An O atom (bonded to 3 In; 3.25 Å from the defect) at an O vacancy holding one H (charge -1; as H on metal; the missing O was bonded to 1 In and 2 Ga; nearest metals Zn at 1.7 Å, In at 1.8 Å, In at 2.3 Å, In at 2.4 Å and Ga at 3.5 Å) in amorphous indium gallium zinc oxide with an atomic ratio of In:Ga:Zn = 4:1:1 was studied in r2SCAN (remark: such values missed their lab check; a learned potential made the glass; metals trap two of the electrons, and in HSE06 such forms are almost never as stable as charge +1), where its C_Q (e²qQ/h) of ¹⁷O equals 5.23 MHz and its ηQ equals 0.38.

An O atom (bonded to 2 In, 1 Ga and 1 Zn at 1.88 to 2.39 Å) in amorphous indium gallium zinc oxide with an atomic ratio of In:Ga:Zn = 3:1:2 (melt-quench model no. 5, without defects) was studied in LAK on r2SCAN geometries (remark: such values missed their lab check; a learned potential made the glass), where its C_Q (e²qQ/h) of ¹⁷O equals 3.53 MHz.